Task: estimate the MACE-MPA-0 (machine-learned potential) result for LaRh2B2N (I4/mmm).
Answer: second-order elastic constant C44 68.87 GPa, Poisson's ratio (Voigt–Reuss–Hill average) 0.310, longitudinal sound velocity v_l (polycrystalline) 6.096 km s⁻¹, transverse sound velocity v_t of the polycrystalline aggregate 3.198 km s⁻¹ and Debye temperature from elastic constants 458.9 K

Q: What does LAK give for L12 Mn3Pt?
A: The magnetic moment per atom is 3.03 μ_B/atom.

Q: What does N12 give for Na2CaSiSe4 (I-42m) (remark: without LO-TO splitting)?
A: The highest Γ-point phonon frequency is 407 cm-1.

Q: What does r²SCAN give for KCaI2Br (P1) (+3% biaxial strain in the (001) plane, other dimensions held)?
A: The mean nearest-neighbour (NN) spacing is 3.120 angstrom, the min. Ca–1NN distance is 2.953 angstrom and the maximum first-shell Ca–neighbour separation r_max is 3.243 angstrom.

Task: estimate the PBEsol result for LiAgCl2 (P-4m2).
Answer: lowest zone-centre optic mode frequency (negative when imaginary) 50.47 cm-1, mean high-frequency relative permittivity 3.230, zero-frequency electronic refractive index (directional average) 1.797 and birefringence n_∥ − n_⊥ relative to the optic axis -0.006

Task: estimate the WC result for IrCu7 (Fm-3m).
Answer: average DOS within approximately ±0.2 eV of the Fermi level 0.472 states/eV per atom

Task: estimate the LDA (VWN)+SOC result for NbNi2 (Fd-3m).
Answer: average DOS within approximately ±0.2 eV of the Fermi level 1.711 states/eV per atom

Q: What does PBEsol give for In2PAs (R3m)?
A: The volume per atom is 26.8 Å3/atom.

Experimentally, unstrained Ta3Sn (A15, Pm-3n) has a band gap of 0 eV (a metal, no gap).
Q: What does HSE12s give for Ta3Sn (Pm-3n) (-3.6% equibiaxial strain in (001))?
A: The computed E_gap is 0.00 eV.

Task: estimate the r2SCAN+SOC result for D022 TaPd3 (I4/mmm).
Answer: average DOS within approximately ±0.2 eV of the Fermi level 0.336 states/eV per atom and ⟨v_F⟩ 5.538 10⁵ m/s

Q: What does r²SCAN give for Fe6AlGaSi4 (I4/mmm) (+1.5% strain applied along the [001] axis)?
A: The average DOS within approximately ±0.4 eV of the Fermi level is 0.575 states/eV per atom, the strain energy is 2.424 meV atom⁻¹ and the applied uniaxial stress (σ > 0 for tension) is 4.856 GPa.

Task: estimate the r²SCAN result for Rb2CdGeS4 (I-4) (in the unit cell of K2CdGeS4) (remark: without LO-TO splitting).
Answer: highest Γ-point phonon frequency 399 cm-1